{"formula": "gaseous LaCp2(SMe)", "xc": "PBE0-D3(BJ)", "μ [D]": 2.14, "ε_HOMO [eV]": -5.97, "theoretical E_gap (HOMO-LUMO) [eV]": 4.48, "zero point energy [kJ/mol]": 538.1, "standard molar entropy at 298 K [J/(mol K)]": 517, "ω of the strongest IR band (harmonic) [1/cm]": 788}
{"formula": "gaseous Be(OiPr)2", "xc": "PBE0-D3(BJ)", "μ [D]": 1.28, "ε_HOMO [eV]": -7.63, "theoretical E_gap (HOMO-LUMO) [eV]": 7.34, "zero point energy [kJ/mol]": 521.6, "standard molar entropy at 298 K [J/(mol K)]": 458, "ω of the strongest IR band (harmonic) [1/cm]": 1568}
{"formula": "neutral Sc atom interacting with a neutral Cs atom in vacuum", "case": "for the lowest state found, signed by the polarity of the cesium end", "xc": "scalar-relativistic r²SCAN", "dipole moment at R = 0.25 Å [D]": 1.30, "dipole moment at R = 0.3 Å [D]": 2.26, "dipole moment at R = 0.35 Å [D]": 0.22, "dipole moment at R = 0.4 Å [D]": -2.09, "dipole moment at R = 0.45 Å [D]": -1.85, "dipole moment at R = 0.5 Å [D]": -1.04}
{"formula": "gaseous TeCl", "xc": "PBE0-D3(BJ)", "remark": "spin-orbit coupling is treated only roughly", "μ [D]": 1.35, "ε_HOMO [eV]": -6.43, "theoretical E_gap (HOMO-LUMO) [eV]": 2.10, "zero point energy [kJ/mol]": 2.4, "standard molar entropy at 298 K [J/(mol K)]": 253, "ω of the strongest IR band (harmonic) [1/cm]": 394}
{"formula": "neutral F atom interacting with a neutral Os atom in vacuum", "case": "for the lowest state found, signed by the polarity of the osmium end", "xc": "scalar-relativistic r²SCAN", "dipole moment at R = 0.5 Å [D]": -1.02, "dipole moment at R = 0.6 Å [D]": -1.11, "dipole moment at R = 0.7 Å [D]": -3.29, "dipole moment at R = 0.8 Å [D]": -3.08, "dipole moment at R = 0.9 Å [D]": -3.10, "dipole moment at R = 1 Å [D]": -3.31}
{"formula": "gaseous AuCl(PF3)", "case": "name: chloro(trifluorophosphine)gold", "xc": "ωB97M-V without VV10//ωB97X-D3(BJ)", "dipole moment μ [D]": 4.52}
{"formula": "neutral Cu atom interacting with a neutral Ag atom in vacuum", "case": "for the lowest state found, signed by the polarity of the silver end", "xc": "scalar-relativistic r²SCAN", "dipole moment at R = 0.7 Å [D]": 0.84, "dipole moment at R = 0.8 Å [D]": 1.11, "dipole moment at R = 0.9 Å [D]": 1.10, "dipole moment at R = 1 Å [D]": 0.59, "dipole moment at R = 1.1 Å [D]": 0.26, "dipole moment at R = 1.2 Å [D]": -0.21}
{"formula": "gaseous AlMe2(hfac)", "case": "name: (hexafluoroacetylacetonato)dimethylaluminium", "xc": "ωB97M-V without VV10//ωB97X-D3(BJ)", "dipole moment μ [D]": 1.27}
{"formula": "gaseous PdF2", "xc": "PBE0-D3(BJ)", "remark": "spin-orbit coupling is treated only roughly; a ground state's spin is unsure", "μ [D]": 0.00, "ε_HOMO [eV]": -8.83, "theoretical E_gap (HOMO-LUMO) [eV]": 3.34, "zero point energy [kJ/mol]": 9.4, "standard molar entropy at 298 K [J/(mol K)]": 268, "ω of the strongest IR band (harmonic) [1/cm]": 675}
{"formula": "gaseous Ir(C13H19)(cod) (C13H19 has SMILES C=C(C)[CH-]C1=CCC2CC1C2(C)C)", "case": "from the crystal with space group P21, 4 formula units per primitive cell", "xc": "rev-vdW-DF2", "μ [D]": 1.23, "average Ir–C bond length [Å]": 2.208}
{"formula": "gaseous PtCl(CO)", "case": "name: carbonylchloroplatinum", "xc": "ωB97M-V without VV10//ωB97X-D3(BJ)", "dipole moment μ [D]": 3.31}
{"formula": "gaseous BiH", "case": "name: bismuth monohydride", "xc": "ωB97M-V without VV10//ωB97X-D3(BJ)", "dipole moment μ [D]": 0.68}
{"formula": "gaseous MgCp(NiPr2)", "xc": "PBE0-D3(BJ)", "μ [D]": 0.28, "ε_HOMO [eV]": -5.21, "theoretical E_gap (HOMO-LUMO) [eV]": 4.88, "zero point energy [kJ/mol]": 727.6, "standard molar entropy at 298 K [J/(mol K)]": 521, "ω of the strongest IR band (harmonic) [1/cm]": 801}
{"formula": "neutral Fe atom interacting with a neutral Ni atom in vacuum", "case": "for the lowest state found, signed by the polarity of the nickel end", "xc": "scalar-relativistic r²SCAN", "dipole moment at R = 0.6 Å [D]": -0.35, "dipole moment at R = 0.7 Å [D]": -1.69, "dipole moment at R = 0.8 Å [D]": -1.86, "dipole moment at R = 0.9 Å [D]": -1.94, "dipole moment at R = 1 Å [D]": -2.07, "dipole moment at R = 1.1 Å [D]": -2.11}
{"formula": "neutral C atom interacting with a neutral Ga atom in vacuum", "case": "for the lowest state found, signed by the polarity of the gallium end", "xc": "scalar-relativistic r²SCAN", "dipole moment at R = 1.5 Å [D]": 0.88, "dipole moment at R = 1.6 Å [D]": 1.00}
{"formula": "neutral Ar atom interacting with a neutral Co atom in vacuum", "case": "for the lowest state found, signed by the polarity of the cobalt end", "xc": "scalar-relativistic r²SCAN", "dipole moment at R = 1.8 Å [D]": -1.55, "dipole moment at R = 2 Å [D]": -2.95, "dipole moment at R = 2.2 Å [D]": -2.61, "dipole moment at R = 2.4 Å [D]": -2.19, "dipole moment at R = 2.6 Å [D]": -1.75, "dipole moment at R = 2.8 Å [D]": -1.34}